First-principles data

With DFT-HSE06, we obtain for CoTa4Si (I422) (+1.6% uniaxial strain along [110]) a calculated band gap of 0.00 eV. Calculations on Hf2RhCu3 (P4mm) (at 4 GPa) with WC yield a calculated band gap of 0.00 eV.